According to RPBE, a ruthenium vacancy (V_Ru) in hexagonal ruthenium metal (Ru) (P6_3/mmc) (remark: the same calculation in r2SCAN missed its lab check on diffusion in compounds, but not in pure metals) has an E_form of 2.70 eV. According to r2SCAN+rVV10//rev-vdW-DF2, MoO(C2H5)Cl3 on Mo(110) (remark: the same calculation in rev-vdW-DF2 missed its lab check; some starts fell apart, so it may be short-lived) has a formation energy relative to Mo(s), CH4(g), HCl(g), H2O(g) and H2(g) of -4.53 eV. At the HSE level, an interstitial O2 molecule in amorphous InGaZnO4 of low density (5.24 g/cm³) (at a site beside a void where it rests at charge 0 as a triplet O2 molecule, with O bonded to no metal, and O bonded to no metal, Fermi level at the conduction band minimum, against O2 gas) (remark: a learned potential made the glass; not checked against measurements, and a related check on crystals missed; without dispersion; one site in one model) shows a formation energy of the defect in the 0 charge state of 0.18 eV, a formation energy of the defect in the -1 charge state of -0.23 eV and a formation energy of the defect in the -2 charge state of -0.49 eV. At the r2SCAN+rVV10//rev-vdW-DF2 level, CCHCHCCHCO on Ir(111) (remark: the same calculation in rev-vdW-DF2 missed its lab check) shows an E_f [CH4(g)/H2O(g)/H2(g) reference] of 6.76 eV. At the rev-vdW-DF2 level, CH2NCH/IrAl(110) with mixed Al/Ir termination (remark: this method missed its lab check) shows an E_f [CH4(g)/NH3(g)/H2(g) reference] of 2.69 eV. At the optB88-vdW//rev-vdW-DF2 level, CH2CH on the Si-terminated (111) surface of CoSi2 (remark: the same calculation in rev-vdW-DF2 missed its lab check) shows a ΔE_f [CH4(g)/H2(g) reference] of 1.79 eV. At the r²SCAN level, F_O in amorphous In-Ga-Zn-O (In:Ga:Zn = 5:1:3) (nearest neighbors of the original O atom: Ga (1.92 Å), Zn (2.14 Å), In (2.26 Å), In (2.28 Å), E_F = E_C, vs. ½F2 and ½O2) (remark: a learned potential made the glass; not checked against measurements; one site in one model) shows a formation energy of the defect in the +1 charge state of -0.88 eV. At the optB88-vdW//rev-vdW-DF2 level, BN adsorbed on Si-terminated MnP-type RhSi(011) (axes b < a < c) (remark: the same calculation in rev-vdW-DF2 missed its lab check) shows an E_f [BH3(g)/NH3(g)/H2(g) reference] of -0.46 eV. At the DD-PBE0 level, amorphous indium gallium zinc oxide (In:Ga:Zn = 3:2:1 in atomic ratio) with interstitial fluorine (fluoride site in the -1 state, F–cation distances 1.93 Å (Ga), 2.29 Å (In), 2.58 Å (In), E_F at the CB edge, vs. ½F2) (remark: a learned potential made the glass; not checked against measurements; one site in one model) shows a formation energy of the defect in the -1 charge state of -3.37 eV. According to HISS, substitutional F on the O site in amorphous Ga-Zn-O (Ga:Zn = 5:1) (O site, d(Ga–O) = 1.83, 1.84, 1.92 Å in the defect-free cell, E_F = E_CBM, chemical potentials from ½F2 and ½O2) (remark: a learned potential made the glass; not checked against measurements; one site in one model) has a formation energy of the defect in the +1 charge state of 1.45 eV. According to optB88-vdW//rev-vdW-DF2, adsorbed AlI2 on the Al-terminated γ-TiAl(110) surface (remark: the same calculation in rev-vdW-DF2 missed its lab check) has a formation energy relative to Al(s), HI(g) and H2(g) of -3.76 eV. At the HSE level, N_O in amorphous In-Ga-Zn-O (In:Ga:Zn = 1:4:1) (O site, d(Ga–O) = 1.80, 1.81, 2.03 Å in the defect-free cell, E_F = E_CBM, chemical potentials from ½N2 and ½O2) (remark: a learned potential made the glass; not checked against measurements, and a related check on crystals missed; one site in one model; includes a lasting rearrangement of the glass) shows a formation energy of the defect in the +1 charge state of 5.37 eV. At the optB88-vdW//rev-vdW-DF2 level, CFC(O)O on Cu(111) (remark: the same calculation in rev-vdW-DF2 missed its lab check) shows a ΔE_form (ref. H2O(g), CH4(g), HF(g), H2(g)) of 5.05 eV. At the HISS level, amorphous indium gallium zinc oxide (In:Ga:Zn = 2:1:1 in atomic ratio) with interstitial chlorine (at a site where it rests at charge -1 as a chloride ion, with Cl bonded to Zn at 2.53 Å, Ga at 2.58 Å, In at 2.68 Å, Fermi level at the conduction band minimum, against ½Cl2) (remark: a learned potential made the glass; not checked against measurements; one site in one model) shows a formation energy of the defect in the -1 charge state of -0.74 eV. At the optB88-vdW//rev-vdW-DF2 level, Cp adsorbed on Rh(111) (remark: the same calculation in rev-vdW-DF2 missed its lab check) shows a ΔE_f [CH4(g)/H2(g) reference] of 3.69 eV. According to RPBE//rev-vdW-DF2, Mo(cyclo[CCHCHCHCHCH]) adsorbed on Si-terminated tetragonal MoSi2(112) precovered with 9.7 Si per nm² (in-plane cell area 1.24 nm²) (remark: the same calculation in rev-vdW-DF2 missed its lab check on clean surfaces; the surface itself rearranges; the layer rearranges into a lower form than its reference) has a formation energy relative to Mo(s), CH4(g) and H2(g) of 7.04 eV. At the rev-vdW-DF2 level, SiCl2OCH(CH2N(CH3)2)(CH3) adsorbed on Ni-terminated δ-Ni2Si(100) (axes b < a < c) (remark: this method missed its lab check) shows a formation energy (against CH4(g), NH3(g), H2O(g), SiH4(g), HCl(g) and H2(g)) of -0.69 eV. At the optB88-vdW//rev-vdW-DF2 level, TaNCl3(ads) on nitrogen-terminated ε-TaN(10-11) (remark: the same calculation in rev-vdW-DF2 missed its lab check) shows a formation energy relative to Ta(s), HCl(g), NH3(g) and H2(g) of -7.64 eV. According to optB88-vdW//rev-vdW-DF2, CH2C(C)CH2 adsorbed on Al-terminated Al3Ta(110) (remark: the same calculation in rev-vdW-DF2 missed its lab check) has a ΔE_f [CH4(g)/H2(g) reference] of 4.37 eV. According to rev-vdW-DF2, SiH3SiH2 on Ni(111) (remark: this method missed its lab check; some starts fell apart, so it may be short-lived) has a ΔE_f [SiH4(g)/H2(g) reference] of -1.84 eV. According to RPBE//rev-vdW-DF2, SiCl2I on the Si-terminated (110) surface of Mo3Si (remark: the same calculation in rev-vdW-DF2 missed its lab check) has a ΔE_form (ref. HCl(g), SiH4(g), HI(g), H2(g)) of -2.67 eV. According to HSE, substitutional F on the O site in amorphous In-Ga-O (In:Ga = 1:5) (for E_F at the conduction band minimum and ½F2 and ½O2 reservoirs, at the oxygen site formerly bound to gallium at 1.85 and 1.86 Å and indium at 2.18 Å) (remark: a learned potential made the glass; not checked against measurements; one site in one model) has a formation energy of the defect in the +1 charge state of -0.28 eV and a formation energy of the defect in the -1 charge state of 0.45 eV. According to HSE, a single water molecule incorporated molecularly or as two hydroxyl groups in amorphous indium gallium zinc oxide (In:Ga:Zn = 4:1:1) (at a site beside a void where it rests at charge 0 as two hydroxyls, with O bonded to Ga at 1.86 Å, In at 2.19 Å, and O bonded to Zn at 2.10 Å, In at 2.25 Å, In at 2.27 Å, Fermi level at the conduction band minimum, against water vapour) (remark: a learned potential made the glass; not checked against measurements, and a related check on crystals missed; without dispersion; one site in one model) has a formation energy of the defect in the 0 charge state of -0.75 eV. At the HISS level, F on O's site in amorphous In-Ga-Zn oxide (In:Ga:Zn = 3:1:1) (at an O site originally bonded to Zn at 1.91 Å, Zn at 1.94 Å, In at 2.10 Å, Fermi level at the conduction band minimum, against ½F2 and ½O2) (remark: a learned potential made the glass; not checked against measurements; one site in one model; may include the glass's own relaxation) shows a formation energy of the defect in the +1 charge state of -0.93 eV. According to rev-vdW-DF2, Hf(CH3)Cp adsorbed on Si-terminated HfSi(210) (axes b < c < a) (remark: this method missed its lab check) has a formation energy relative to Hf(s), CH4(g) and H2(g) of 3.88 eV. At the optB88-vdW//rev-vdW-DF2 level, Al(CH3CH(CH2)CH3)F(ads) on Al3Ti(110) (Al-terminated) (remark: the same calculation in rev-vdW-DF2 missed its lab check) shows a formation energy relative to Al(s), CH4(g), HF(g) and H2(g) of -0.37 eV. According to RPBE//rev-vdW-DF2, CCCCC on the Al-terminated (100) surface of RuAl (remark: the same calculation in rev-vdW-DF2 missed its lab check) has a ΔE_f [CH4(g)/H2(g) reference] of 10.39 eV. At the optB88-vdW//rev-vdW-DF2 level, Al(acac)(CH3) adspecies on the (110) surface of Al/Ni-terminated NiAl (acac: acetylacetonate) (remark: the same calculation in rev-vdW-DF2 missed its lab check) shows a formation energy relative to Al(s), CH4(g), H2O(g) and H2(g) of 2.43 eV. According to HSE, substitutional N on the O site in amorphous In-Zn-O (In:Zn = 5:1) (mean over 6 sites with 4 In around the defect's anion, Fermi level at the conduction band minimum, against ½N2 and ½O2) (remark: a learned potential made the glass; not checked against measurements, and a related check on crystals missed) has a formation energy of the defect in the -1 charge state of 4.51 eV. At the HSE level, one added water molecule (whole or as two hydroxyls) in amorphous In-Ga oxide (In:Ga = 1:1) (at a site beside a void where it rests at charge 0 as two hydroxyls, with O bonded to Ga at 1.86 Å, In at 2.05 Å, and O bonded to In at 2.12 Å, In at 2.17 Å, Fermi level at the conduction band minimum, against water vapour) (remark: a learned potential made the glass; not checked against measurements, and a related check on crystals missed; without dispersion; one site in one model; includes a lasting rearrangement of the glass) shows a formation energy of the defect in the 0 charge state of -1.11 eV.